Calculated properties

| Compound | Space group | System | Theory | Remark | Isotropic ⁸⁷Sr hyperfine coupling a [MHz] | Axial ⁸⁷Sr hyperfine coupling b (A∥ = a + 2b) [MHz] |
|---|---|---|---|---|---|---|
| HfZrO4 (HZO) | Pc | Sr–vacancy complex (Sr_{Hf}–Va_{O}), polar orthorhombic phase, Hf and Zr in alternate (001) planes, charge -1, spin 1/2, on the O site with 2 Hf and 1 Zr at a mean 2.11 Å, about C1 symmetry, nucleus: Sr with 7 O at 2.33 to 2.89 Å, part of the defect, 3.67 Å from the atom with the most spin | DD-PBE0 on HSE06 geometries | the isotropic part lacks core polarization | -58.6 | -6.56 |